Computed values

r2SCAN+rVV10 gives SmBrClF [R3m] a valence-band separation Ev1 − Ev2 of 0.00 eV. r2SCAN predicts that Tl₂Ag₂PtO₆ [C2/m] has a valence-band separation Ev1 − Ev2 of 0.08 eV. r2SCAN gives LaGaOSe₂ [Pca2₁] a valence-band separation Ev1 − Ev2 of 0.01 eV. r2SCAN gives Tb₂O₂(CO₃) [Cmcm] a valence-band separation Ev1 − Ev2 of 0.08 eV. r2SCAN+rVV10 gives C₁₀H₂₀Br₂GeS₄ [P2/c] a valence-band separation Ev1 − Ev2 of 0.00 eV. r2SCAN+rVV10 gives CH3O3PPb [R-3] a valence-band separation Ev1 − Ev2 of 0.06 eV. r2SCAN+rVV10 predicts that LiBaTmTe₃ [Cmcm] has a valence-band separation Ev1 − Ev2 of 0.00 eV. r2SCAN gives KClO2 [Cmcm] a valence-band separation Ev1 − Ev2 of 0.32 eV. r2SCAN gives Rb₂SiH₄ [P2₁/m] a valence-band separation Ev1 − Ev2 of 0.00 eV. r2SCAN gives RbNa(BF₄)₂ [R3̄m] a valence-band separation Ev1 − Ev2 of 0.00 eV. r2SCAN gives Ta₂O₅ [Pbam] a valence-band separation Ev1 − Ev2 of 0.00 eV. r2SCAN+rVV10 predicts that K2UO2Br4 [C2/m] has a valence-band separation Ev1 − Ev2 of 0.05 eV. r2SCAN+rVV10 gives C18H17F3N2 [P-1] a valence-band separation Ev1 − Ev2 of 0.08 eV. r2SCAN gives LaScF₆ [Fm3̄m] a valence-band separation Ev1 − Ev2 of 0.00 eV. r2SCAN gives RbNa2BO3 [Pmmn] a valence-band separation Ev1 − Ev2 of 0.00 eV. r2SCAN+rVV10 gives NaIn₄I₅ [I4/m] a valence-band separation Ev1 − Ev2 of 0.14 eV. r2SCAN gives La₃CdAlS₇ [P6₃] a valence-band separation Ev1 − Ev2 of 0.00 eV. r2SCAN+rVV10 predicts that Rb₂SnBr₂F₄ [I4/mmm] has a valence-band separation Ev1 − Ev2 of 0.00 eV. r2SCAN+rVV10 predicts that RbBa₂PaS₅ [Immm] has a valence-band separation Ev1 − Ev2 of 0.35 eV. r2SCAN gives CaTiTeO₆ [P312] a valence-band separation Ev1 − Ev2 of 0.18 eV. r2SCAN+rVV10 predicts that C₈H₁₄N₄O₄ [P1̄] has a valence-band separation Ev1 − Ev2 of 0.26 eV. r2SCAN predicts that Zn2GeSe4 [I-42m] has a valence-band separation Ev1 − Ev2 of 0.01 eV. r2SCAN+rVV10 gives ErTmAg2Te4 [Cmm2] a valence-band separation Ev1 − Ev2 of 0.16 eV. r2SCAN gives Ba₃(BO₃)(PO₄) [P6₃mc] a valence-band separation Ev1 − Ev2 of 0.00 eV. r2SCAN+rVV10 gives Zr₃TiS₈ [R3̄m] a valence-band separation Ev1 − Ev2 of 0.00 eV. r2SCAN predicts that BaVO₂(AsO₄) [P2₁/c] has a valence-band separation Ev1 − Ev2 of 0.00 eV. r2SCAN+rVV10 gives Mg₂TeSe [I4̄2d] a valence-band separation Ev1 − Ev2 of 0.04 eV. r2SCAN+rVV10 gives CH₄FMgNa₃O₇P₂ [P2₁/m] a valence-band separation Ev1 − Ev2 of 0.02 eV. r2SCAN predicts that Er3SiO4(SeO3)2F [Pnna] has a valence-band separation Ev1 − Ev2 of 0.00 eV. r2SCAN gives RaMgF₄ [Cmc2₁] a valence-band separation Ev1 − Ev2 of 0.00 eV. r2SCAN predicts that Li₃Sc₃TiS₈ [R3̄m] has a valence-band separation Ev1 − Ev2 of 0.00 eV. r2SCAN predicts that LaTiNbO₆ [C2] has a valence-band separation Ev1 − Ev2 of 0.02 eV.